GaN(0001) (0.75 ML NH2 and 0.25 ML NH3 filling the Ga top sites) + 5.7 HF adsorbed per nm², removal of one surface atom as NH3(g), 1.05 nm² cell | r2SCAN+rVV10 (remark: not checked against measurements; an upper bound; the polar slab has an unscreened field) | ΔE_removal at the most favorable site found, with any ligands drawn from the surface 0.42 eV
diamond(100)-(2×1), with one H on each dimer atom, after replacing 11.9 H per nm² by F, removal of one surface atom as CF2(g), 1.01 nm² cell | r2SCAN+rVV10 (remark: not checked against measurements; an upper bound) | ΔE_removal at the most favorable site found, with any ligands drawn from the surface 7.93 eV
Ge(111), with one H on each top Ge atom, after adsorbing 7.2 O per nm², removal of one surface atom as Ge(g), 1.25 nm² cell | r2SCAN+rVV10 (remark: not checked against measurements; an upper bound) | ΔE_removal at the most favorable site found, with any ligands drawn from the surface 5.91 eV
RuAl (110) surface, bare before adsorption, with 12.0 × 10¹⁴ Cl atoms/cm² adsorbed, removal of one surface atom as RuCl4(g), 1.00 nm² cell | rev-vdW-DF2//r2SCAN+rVV10 (remark: not checked against measurements; a rebuilt layer, which a real surface needn't reach; an upper bound; r2SCAN+rVV10's magnetism here may be an artefact) | ΔE_removal at the most favorable site found, with any ligands drawn from the surface 7.12 eV
In0.5Ga0.5As (110) surface, bare before adsorption, with 12.3 × 10¹⁴ Cl atoms/cm² adsorbed, removal of one surface atom as AsCl3(g), 1.46 nm² cell | r2SCAN+rVV10 (remark: not checked against measurements; a rebuilt layer, which a real surface needn't reach; an upper bound; the alloy is an ordered stand-in) | ΔE_removal at the most favorable site found, with any ligands drawn from the surface 2.93 eV
bare Au(100) following iodine adsorption, 3.0 × 10¹⁴ cm⁻² I added, removal of one surface atom as AuI(g), 1.34 nm² cell | rev-vdW-DF2//r2SCAN+rVV10 (remark: not checked against measurements; an upper bound) | ΔE_removal at the most favorable site found, with any ligands drawn from the surface 3.25 eV
initially bare cubic TaN(100), after replacing 5.2 N per nm² by 2 O each, removal of one surface atom as NO(g), 0.77 nm² cell | rev-vdW-DF2//r2SCAN+rVV10 (remark: not checked against measurements; a rebuilt layer, which a real surface needn't reach; an upper bound; r2SCAN+rVV10's magnetism here may be an artefact; the slab may be too thin; the starting surface has a lower form) | ΔE_removal at the most favorable site found, with any ligands drawn from the surface 8.38 eV
fluorinated m-HfO2(001), 7.6 bridging F nm⁻², after an uptake of 3.8 HF nm⁻², removal of one surface atom as H2O(g), 1.05 nm² cell | HSE06//r2SCAN+rVV10 (remark: not checked against measurements; an upper bound; the starting surface has a lower form) | ΔE_removal at the most favorable site found, with any ligands drawn from the surface 1.69 eV
bare Nb(110) following oxygen adsorption, 9.8 × 10¹⁴ cm⁻² O added, removal of one surface atom as NbO2(g), 0.92 nm² cell | rev-vdW-DF2//r2SCAN+rVV10 (remark: not checked against measurements; an upper bound) | ΔE_removal at the most favorable site found, with any ligands drawn from the surface 7.16 eV
1.6 O atoms nm⁻² on initially bare Si0.5Ge0.5(100) with p(2×2) buckled dimers, removal of one surface atom as GeO(g), 1.23 nm² cell | RPBE//r2SCAN+rVV10 (remark: not checked against measurements; a rebuilt layer, which a real surface needn't reach; an upper bound; one random arrangement of the alloy) | ΔE_removal at the most favorable site found, with any ligands drawn from the surface 3.45 eV
initially bare Ru(10-10), after adsorbing 8.7 F per nm², removal of one surface atom as RuF5(g), 0.92 nm² cell | RPBE//r2SCAN+rVV10 (remark: not checked against measurements; an upper bound; its electronic state is in doubt; r2SCAN+rVV10's magnetism here may be an artefact) | ΔE_removal at the most favorable site found, with any ligands drawn from the surface 5.22 eV
InP (110) surface, bare before adsorption, with 10.9 × 10¹⁴ Cl atoms/cm² adsorbed, removal of one surface atom as InCl3(g), 1.47 nm² cell | rev-vdW-DF2//r2SCAN+rVV10 (remark: not checked against measurements; a rebuilt layer, which a real surface needn't reach; an upper bound) | ΔE_removal at the most favorable site found, with any ligands drawn from the surface 2.07 eV
initially bare tetragonal SrTiO3(001), TiO2-ended, after replacing 5.0 O per nm² by 2 F each, removal of one surface atom as SrF2(g), 1.21 nm² cell | rev-vdW-DF2//r2SCAN+rVV10 (remark: not checked against measurements; a rebuilt layer, which a real surface needn't reach; an upper bound; the slab may be too thin) | ΔE_removal at the most favorable site found, with any ligands drawn from the surface 5.43 eV
α-quartz SiO2(0001), F coverage 9.7 nm⁻², following replacement of 2.1 O nm⁻² with 2 F per replaced O, removal of one surface atom as SiF4(g), 1.44 nm² cell | r2SCAN+rVV10 (remark: not checked against measurements; an upper bound) | ΔE_removal at the most favorable site found, with any ligands drawn from the surface 1.87 eV
Si(111) with each top Si singly capped by OH, 5.2 OH per nm² of which are replaced by Cl, removal of one surface atom as SiCl(g), 1.15 nm² cell | HSE06//r2SCAN+rVV10 (remark: not checked against measurements; an upper bound) | ΔE_removal at the most favorable site found, with any ligands drawn from the surface 6.06 eV
rearranged form of fluorinated hexagonal La2O3(0001), with F, after adsorbing 3.3 HF per nm², removal of one surface atom as LaF3(g), 1.20 nm² cell | r2SCAN+rVV10 (remark: not checked against measurements; a rebuilt layer, which a real surface needn't reach; an upper bound) | ΔE_removal at the most favorable site found, with any ligands drawn from the surface 5.62 eV